We ran DFT-r2SCAN on an O atom occupying a N lattice site (site 2 of 6) in ScGaAl4N6 (No. 156) (1 of 24 replaced) and found that its cell parameter a is 3.170 Å, its lattice parameter c is 15.50 Å, its average distance from the dopant site to its 4 nearest neighbors is 1.969 Å and its atomic volume change ΔΩ/Ω_0 is 0.251 %.

We ran DFT (LDA) on an ultrathin sheet of Ta5S8 (No. 12) (1 ML) and found that its work function is 6.0 eV.

We ran DFT-r2SCAN on the (100) surface plane of Ti3Au4 (No. 139) (5.0 Å slab) (remark: doubtful) and found that its net spin moment is 0.5 μB per atom.

We ran DFT (LDA) on a Co atom occupying a Si lattice site in TaSi2 (No. 153) (1 of 18 replaced) and found that its average DOS within approximately ±0.4 eV of the Fermi level is 0.406 states/eV per atom, its spin polarization near the Fermi level is -2.94 %, its total spin magnetic moment of the cell is 0.227 Bohr magnetons and its maximum spin magnetic moment on a single atom is 0.187 Bohr magnetons.